Compound; Space group; Case; Functional; V/N [Å³ per atom]
ZrHfO₄; #123; at 5 GPa; PBEsol; 10.6
Sn₃SiGe₄; #8; -1% biaxial strain in the (001) plane; MACE-MPA-0 (machine-learned potential); 27.1